[r²SCAN with HSE06 band edges] orthorhombic Si₂CN₄ (Aea2), Ru interstitial defect (Ruᵢ), in the growth that favours it most, with chemical potentials relative to the elements of 0 eV for Ru (remark: a lower state may be missing; an unsure finite-size correction; not checked against measurements): defect formation energy at the valence band maximum (q = +3) = -0.52 eV, defect formation energy at the valence band maximum (q = +2) = -0.31 eV, defect formation energy at the valence band maximum (q = -3) = 16.13 eV, defect formation energy at the valence band maximum (q = -4) = 21.53 eV
[r²SCAN with HSE06 band edges + a polaron self-interaction correction] yttrium aluminum garnet (Al₅Y₃O₁₂), Li incorporated on the Y sublattice (Li_Y), in the growth that favours it most, with chemical potentials relative to the elements of -2.97 eV for Li and -8.29 eV for Y (remark: not checked against measurements): defect formation energy at the valence band maximum (q = -1) = 5.33 eV
[HSE] ferroelectric LiTaO3 (R3c), Mn on Ta's site, with the pure elements as reservoirs (remark: a hybrid suits this metal reservoir poorly; not checked against measurements): defect formation energy at the valence band maximum (q = -2) = 11.14 eV, defect formation energy at the valence band maximum (q = -3) = 14.67 eV
[r²SCAN with HSE06 band edges] rhombohedral YOF (R-3m), Bi on Y's site, in the growth that favours it most, with chemical potentials relative to the elements of 0 eV for Bi and -6.71 eV for Y (remark: not checked against measurements): defect formation energy at the valence band maximum (q = +2) = -2.08 eV, defect formation energy at the valence band maximum (q = +1) = -1.10 eV, defect formation energy at the valence band maximum (q = 0) = 0.23 eV, defect formation energy at mid-gap = 0.23 eV
[r²SCAN with HSE06 band edges + a polaron self-interaction correction] cubic ordered Ga₀.₂₅Al₀.₇₅P (P4̄3m), Zr incorporated on the Al sublattice (Zr_Al), an ordered alloy, in the growth that favours it most, with chemical potentials relative to the elements of -2.08 eV for Zr and -0.45 eV for Al (remark: not checked against measurements): defect formation energy at the valence band maximum (q = 0) = 2.71 eV
[r²SCAN+rVV10 with HSE06 band edges] 3R-MoS₂ (R3m), Pd interstitial defect (Pdᵢ), in the growth that favours it most, with chemical potentials relative to the elements of -0.01 eV for Pd (remark: a lower state may be missing; not checked against measurements): defect formation energy at the valence band maximum (q = 0) = 1.36 eV, defect formation energy at mid-gap = 1.36 eV
[r²SCAN with HSE06 band edges] Al8SbAs7 (F-43m), Ge on As's site, an ordered alloy, on the 24g site with 4 Al neighbours at a mean 2.47 Å, in the growth that favours it most, with chemical potentials relative to the elements of 0 eV for Ge and -1.25 eV for As (remark: not checked against measurements): defect formation energy at the valence band maximum (q = 0) = 1.04 eV, defect formation energy at the valence band maximum (q = -1) = 1.34 eV, defect formation energy at mid-gap = 0.51 eV
[r²SCAN with HSE06 band edges] monoclinic ordered Sc₀.₁₂₅Al₀.₈₇₅N (Cm), Ag interstitial defect (Agᵢ), an ordered alloy, in the growth that favours it most, with chemical potentials relative to the elements of 0 eV for Ag (remark: a lower state may be missing; not converged with the cell's size; not checked against measurements): defect formation energy at the valence band maximum (q = -1) = 12.32 eV, defect formation energy at the valence band maximum (q = -2) = 17.81 eV
[r²SCAN+rVV10 with HSE06 band edges] tetragonal ordered Mg₀.₅Zn₀.₅Se (P4̄m2), Mn incorporated on the Mg sublattice (Mn_Mg), an ordered alloy, in the growth that favours it most, with chemical potentials relative to the elements of -1.79 eV for Mn and -2.75 eV for Mg (remark: not checked against measurements): defect formation energy at the valence band maximum (q = +1) = -0.31 eV, defect formation energy at the valence band maximum (q = 0) = 0.02 eV, defect formation energy at mid-gap = 0.02 eV
[r²SCAN with HSE06 band edges] MgZn3Se4 (P-43m), P on Zn's site, an ordered alloy, in the growth that favours it most, with chemical potentials relative to the elements of 0 eV for P and -1.35 eV for Zn (remark: an unsure finite-size correction; not checked against measurements): defect formation energy at the valence band maximum (q = +3) = 0.13 eV
[r²SCAN with HSE06 band edges] Zn2SnO4 (P4122), Be on Sn's site, in the growth that favours it most, with chemical potentials relative to the elements of -4.85 eV for Be and -3.41 eV for Sn (remark: not checked against measurements): defect formation energy at the valence band maximum (q = +2) = 1.83 eV, defect formation energy at the valence band maximum (q = +1) = 2.55 eV, defect formation energy at the valence band maximum (q = -1) = 5.55 eV, defect formation energy at the valence band maximum (q = -2) = 7.28 eV
[r²SCAN with HSE06 band edges] Al₂MgO₄ spinel (Fd3̄m), Si incorporated on the Mg sublattice (Si_Mg), in the growth that favours it most, with chemical potentials relative to the elements of 0 eV for Si and -1.69 eV for Mg (remark: not checked against measurements): defect formation energy at the valence band maximum (q = +2) = -7.95 eV, defect formation energy at the valence band maximum (q = 0) = 4.48 eV, defect formation energy at mid-gap = -0.77 eV
[r²SCAN with HSE06 band edges] zinc-blende AlP (F4̄3m), Ag interstitial defect (Agᵢ), in the growth that favours it most, with chemical potentials relative to the elements of 0 eV for Ag (remark: a lower state may be missing; not checked against measurements): defect formation energy at the valence band maximum (q = +1) = 0.83 eV, defect formation energy at the valence band maximum (q = -1) = 6.00 eV, defect formation energy at mid-gap = 1.98 eV
[r²SCAN+rVV10 with HSE06 band edges] monoclinic BiSbTe₃ (P2/m), Hf incorporated on the Sb sublattice (Hf_Sb), an ordered alloy, in the growth that favours it most, with chemical potentials relative to the elements of -2.5 eV for Hf and 0 eV for Sb (remark: an unsure finite-size correction; not checked against measurements): defect formation energy at the valence band maximum (q = +1) = 0.19 eV, defect formation energy at mid-gap = 0.49 eV
[r²SCAN+rVV10 with HSE06 band edges] tetragonal ordered Ga₀.₅Al₀.₅Sb (P4̄m2), Sc incorporated on the Ga sublattice (Sc_Ga), an ordered alloy, in the growth that favours it most, with chemical potentials relative to the elements of -2.27 eV for Sc and -0.41 eV for Ga (remark: not checked against measurements): defect formation energy at the valence band maximum (q = 0) = 1.53 eV, defect formation energy at the valence band maximum (q = -1) = 3.02 eV, defect formation energy at mid-gap = 1.53 eV